Calculated properties

Compound; System; Theory; Remark; Isotropic ¹⁴N hfcc [MHz]; Dipolar hyperfine coupling T of ¹⁴N (A∥ = A_iso + 2T) [MHz]
cubic BN; (v_N + S_N) complex, charge +1, spin 1/2, about Cs symmetry, nucleus: N with 4 B at 1.54 to 1.56 Å, 3.15 Å from the atom with the most spin, mean of 2 alike; r2SCAN on HSE06 geometries; "a lower, rearranged state exists; in a test radical the isotropic part was over 25% off the all-electron value"; 11.0; 1.27